Computed values

Crystal	Symmetry	Case	Functional	Remark	Calculated band gap E_g [eV]
MgPdCuGa	F-43m	-	HSEsol	-	0.00
SnC	No. 136	ε_[001] = -0.5%, uniaxial	PBEsol+D3	doubtful: the pseudopotential, basis or grid may have caused an error	1.72
Hf2TlN	P63/mmc	-	r²SCAN+SOC	-	0.00
LiNiP	No. 129	cell parameters taken from RhNiP	revTPSS	-	0.00
ZrRhPdAu	Pmmm	+1.6% uniaxial strain along [010]	r²SCAN+SOC	-	0.00
Pb2HgS3	No. 63	-	LDA	doubtful: the gap is so narrow that the bands may be crossed or inverted	0.06
Zn6S2TeSe3	No. 1	ε_[001] = +0.75%, uniaxial	r²SCAN	-	1.88
ordered Ga0.2Al0.8P	No. 119	-	r²SCAN0	-	3.10